Simulation summary

omega-phase Ti, at 6 GPa / PW91 / density of states within about 0.2 eV of the Fermi energy 0.967 states/eV per atom
rock-salt LaSe [#225] / r²SCAN / bulk modulus K 76 GPa [measured: bulk modulus = 74 GPa]
InGaAsSb [#6] / GGA-PBE / shortest In–neighbor distance in the first coordination shell 2.661 Å / d_max from In to its first coordination shell 2.827 Å
Ti2ZrN3 [P-3m1] / GGA-PBE / ρ_calc 6.067 g/cm³ / average nearest-neighbour interatomic distance 2.181 Å / lattice parameter a 3.030 Å / c 15.77 Å / average nearest-neighbor distance at the 6-coordinate Ti site 2.161 Å
BiSbSeTe2 [#6], +4.5% shear strain between [010] and [100] / HSE06@PBE (remark: doubtful: the gap is so narrow that the bands may be crossed or inverted) / calculated smallest direct gap 0.028 eV
Sr2Ca2As2O [#35], +2% biaxial strain in the (100) plane / GGA-PBEsol / volume 25 Å³ per atom
HfSe2 [#164], at 2 GPa / PBE+D3(BJ) / volume 23 Å³ per atom
TiRuIrAl [#99], +1% uniaxial strain along [110] / GGA-PBE / volume 14 Å³ per atom